Simulation summary

| formula | symmetry | system | functional | remark | result |
|---|---|---|---|---|---|
| SiCl$_4$ adsorbed on the bare (111) facet of Pd | - | undissociated, 0.95 molecules/nm² | RPA@PBEsol//r2SCAN+rVV10 | not checked against measurements; at best metastable, as a reacted form is lower in r2SCAN+rVV10 | adsorption energy (negative if bound) -0.24 eV |
| amorphous InGaZnO4 (cooled at 270 K/ps) | - | Zn atom (bonded to 4 O; 3.81 Å from the defect) at an O vacancy holding one H (charge +1; as H on metal; the missing O was bonded to 2 In and 1 Ga; nearest metals Ga at 1.5 Å, In at 2.2 Å, In at 2.7 Å, Ga at 3.5 Å and Ga at 3.6 Å) | LAK on r2SCAN geometries | such values missed their lab check; a learned potential made the glass | C_Q(⁶⁷Zn) -21.9 MHz |
| SiOCH, modeled as methylated amorphous SiO$_2$ with 2.8 Si-CH$_3$ and 1.4 OH per nm² | - | (diisopropylamino)silane adsorbed, 1.45 nm² supercell, gas pressure 10 Pa | transition-state theory on rev-vdW-DF2//r2SCAN+rVV10 | not checked against measurements; one patch of a glass that a learned potential made; the slab may have a lower form | log10(equilibrium coverage) of the molecularly adsorbed species at 250 °C, as a fraction of sites and with reactions neglected -8.8 |
| amorphous 1:1:2 indium-gallium-zinc oxide | - | O atom (bonded to 1 In and 2 Zn; 3.58 Å from the defect) at an O vacancy (charge 0; the missing O was bonded to 2 Ga and 1 Zn; nearest metals Ga at 1.6 Å, Ga at 1.6 Å, Zn at 2.4 Å, Zn at 3.2 Å and Zn at 3.6 Å) | DFT-r2SCAN | not checked against measurements; a learned potential made the glass; with the core hole its sign may differ | O 1s BE shift (initial state only) vs. mean O BE of the defect-free film -0.10 eV; initial-state ΔBE(O 1s) vs. the same atom without the defect 0.02 eV |
| delta-TaN | #225 | - | RPBE | not checked against measurements; the lattice has imaginary phonons at 295 K in one or more functionals | ballistic conductance per unit area across the (001) plane 1.45 ×10¹⁵ S/m²; ballistic conductance per unit area across the (110) plane 1.61 ×10¹⁵ S/m²; ballistic conductance per unit area across the (111) plane 1.65 ×10¹⁵ S/m²; orientation-averaged ballistic conductance per unit area 1.59 ×10¹⁵ S/m² |
| Al$_2$O$_3$/In$_{0.5}$Ga$_{0.5}$As(001) stack (cation-terminated substrate) | - | Ga atom (bonded to 3 As at 2.38 to 2.45 Å; 3.1 Å from the defect's centre; 3.1 Å into the In0.5Ga0.5As from the interface) at an As vacancy (charge +1; 4.8 Å into the In0.5Ga0.5As from the interface) in a stack | HSE06 ΔSCF | atoms' shifts narrowly missed their lab check; one small model of the interface; the alloy is an ordered stand-in | Ga 2p core-level shift relative to the mean binding energy inside defect-free In$_{0.5}$Ga$_{0.5}$As 0.69 eV |
| amorphous 1:3:6 indium-gallium-zinc oxide | - | O atom (bonded to 1 In, 1 Ga and 2 Zn at 1.79 to 2.35 Å), non-defective cell, melt-quench realization 3 | LAK on r2SCAN geometries | such values missed their lab check; a learned potential made the glass | C_Q(¹⁷O) -3.07 MHz |
| additional Bi atom in F-doped silica glass (SiOF) with 7% F | - | charge state +3, E$_F$ at midgap, averaged over the lowest-energy site of each cell | DD-PBE0 on r2SCAN geometries | not checked against measurements; the glass is a bond-switching model | E$_{sol}$ vs. isolated Bi atom 4.15 eV |
| process e⁻ + Ni(CO)$_3$(N$_2$) → Ni(CO)$_3$⁻ + N$_2$ (DEA, gas phase) | - | - | PBE0-D3(BJ)//ωB97X-D3(BJ) | not checked against measurements | reaction threshold energy from thermochemistry at 0 K -0.93 eV |
| β-Si$_3$N$_4$ | - | Zn$_\text{Si}$, M$_{tot}$ = 2 μ_B at q = 0, M$_{tot}$ = 1 μ_B at q = -1 | DFT-r2SCAN | this method missed its lab check | (0/-1) defect level above the top of the valence band 0.34 eV; (0/-1) defect level below the bottom of the conduction band 4.64 eV |
| amorphous 4:2:3 indium-gallium-zinc oxide | - | O atom (bonded to 2 In and 2 Zn; 3.15 Å from the defect) at interstitial H (charge -1; as H on metal; nearest metals Zn at 1.6 Å, In at 1.9 Å, In at 2.4 Å, In at 3.1 Å and In at 3.2 Å) | DFT-r2SCAN | not checked against measurements; a learned potential made the glass; usually not the lowest form at this charge; includes a lasting rearrangement of the glass; without the cell's charged background, about 0.2 eV higher per unit of positive charge; with the core hole its sign may differ | O 1s BE shift (initial state only) vs. mean O BE of the defect-free film 0.48 eV; initial-state ΔBE(O 1s) vs. the same atom without the defect 0.23 eV |
| SiH2(NHtBu)2 adsorbed on bare Mo(110) | - | coverage 0.65 per nm², reacted: split into SiC8H21N2 (on Mo) and H (on Mo), 1 Si-H bond opened | rev-vdW-DF2 | the same calculation in r2SCAN+rVV10 missed its lab check; other products may be lower | reactive adsorption energy from the gas (negative if exothermic) -3.63 eV |
| Cu self-diffusion along the coincidence interface of Cu(111) with O-terminated α-quartz SiO2(0001) | - | coincidence-site match of 4:1 surface cells, θ = 0°, SiO$_2$ strain 2.8%, 2.8% | RPBE | the same calculation in r2SCAN missed its lab check; an idealized interface; may depend on the cell's width | Arrhenius activation energy for diffusion along [$\bar{1}$01], including any point-defect formation term 0.98 eV; Arrhenius activation energy for diffusion along [1$\bar{2}$1], including any point-defect formation term 0.98 eV; activation energy in the easiest direction minus the bulk value -0.72 eV |
| Si(100)-(2×1) surface with every surface dimer terminated by one H per atom | - | etch step (*Si)SiF3 → *SiF + SiF2(g) (SiF2 leaving; once the site has reacted with 2 HF), surface unit cell of 1.18 nm² | ωB97M-V//r2SCAN+rVV10 | r2SCAN+rVV10 missed its lab check on desorption | reaction energy to the separated products 1.92 eV; desorption energy (E$_{des}$) of the gas-phase product 0.38 eV |
| single Al atom on freestanding pristine monolayer 1T-PtSe$_2$ | - | - | r2SCAN+rVV10 | this method missed its lab check; may not be converged | E$_{ads}$ at the most favorable site, referenced to the isolated atom, positive for binding 4.18 eV; transition-state energy for penetration relative to the free atom -1.92 eV; energy of the Al atom at its global minimum site, bulk Al as reference -0.45 eV; transition-state energy for passing through the sheet, relative to bulk Al 1.82 eV |
| SiO$_2$/4H-SiC(11$\bar{2}$0) interface | - | Si atom (bonded to 3 O at 1.58 to 1.76 Å and 1 C at 1.85 Å; 3.3 Å from the defect's centre; 0.8 Å into the amorphous SiO2 from the interface) at interstitial C (charge +2; 0.7 Å into the amorphous SiO2 from the interface) in a stack | HSE06 ΔSCF | atoms' shifts narrowly missed their lab check; one small model of the interface; atoms move off their sites; the frozen core made Si's shifts 12% too large in test molecules | Si 2p binding energy shift with respect to the same atom without the defect 1.87 eV |
| gaseous Zr(NMe2)3 | - | - | PBE0-D3(BJ) | - | Zr-N bond distance, center to ligand 2.038 angstrom; intrinsic atomic orbital charge on the central Zr 0.97 e; net Bader charge on the Zr center 1.82 e |
| product complex of the vapor-phase ligand redistribution MoOCl$_4$ + Al(C$_2$H$_5$)$_3$ → MoO(C$_2$H$_5$)Cl$_3$ + Al(C$_2$H$_5$)$_2$Cl | - | calculated as a singlet | PW6B95-D3(BJ)//ωB97X-D3(BJ) | not checked against measurements | ΔH(298 K) relative to separated reactants -195.2 kJ mol⁻¹ |
| the gas-phase reaction GeH3(OtBu) → GeH2 + tBuOH | - | - | ωB97M(2)//PBE0-D3(BJ) | not checked against measurements | single-step barrier height in enthalpy at 298 K 234.8 kJ mol⁻¹ |
| gas-phase oxidative addition RhCp + SiH2Cl2 → RhH(SiHCl2)Cp | - | - | PW6B95-D3(BJ)//ωB97X-D3(BJ) | the same calculation in ωB97M-V missed its lab check on transition metals' reaction enthalpies | enthalpy change from reactants to products at 298 K -208.4 kJ mol⁻¹ |
| CdI2-type HfS$_2$ | - | Nb$_\text{Hf}$ | r2SCAN+rVV10 with HSE06 band edges | this method missed its lab check | maximum stable charge state 1 e; minimum stable charge q$_{min}$ -1 e |
| pseudomorphic Si$_{0.75}$Ge$_{0.25}$(001)-2×1 on the Si lattice (−1.0% strain), with co-adsorbed H on sites surrounding the reaction site | - | reaction SiHCl3(g) → SiHCl2* + Cl* (dissociative adsorption; SiHCl2 goes to the Ge atom and Cl to the Si atom) at the two atoms of one dimer (bare Si and bare Ge), surface cell area 2.36 nm² | transition-state theory on rev-vdW-DF2//r2SCAN+rVV10 | r2SCAN+rVV10 missed its lab check on barriers; one random arrangement of the alloy | log10 of the gas-surface reaction rate in s⁻¹ per free site at a reactant gas pressure of 1 Torr and 400 °C 1.0; log10 of the gas-surface reaction rate in s⁻¹ per free site at a reactant gas pressure of 1 Torr and 600 °C 1.1; log10 of the gas-surface reaction rate in s⁻¹ per free site at a reactant gas pressure of 1 Torr and 800 °C 1.2; log10 of the gas-surface reaction rate in s⁻¹ per free site at a reactant gas pressure of 1 Torr and 1000 °C 1.3; log10 k$_{ads}$→TS (k in s⁻¹) at 400 °C 9.5; log10 k$_{ads}$→TS (k in s⁻¹) at 600 °C 10.0 |
| Ca and Si co-doped wurtzite AlN (16.7% and 16.7% of cation sites, respectively) | - | (0001) film, equibiaxial strain +3%, one SQS realization, cell contents Al$_{32}$Ca$_8$Si$_8$N$_{48}$ | r2SCAN+rVV10 | this method missed its lab check | high-frequency relative permittivity ε$_∞$ perpendicular to c 4.58; extraordinary component of the high-frequency dielectric tensor, E ∥ c 4.62 |
| a-Si:H (10% H, H$_{12}$Si$_{108}$ cell) | - | reaction Si-Si + HF → Si-F + H-Si of one molecule with one Si-Si bond, attack on Si bonded to 4 Si at one representative 2.36 Å bond, displacing Si bonded to 4 Si at 88°, 102° and 111° to the breaking bond | r2SCAN+rVV10 | not checked against measurements; a learned potential made the glass; some cells of the glass have a lower form | encounter complex energy relative to the infinitely separated molecule and glass 0.59 eV |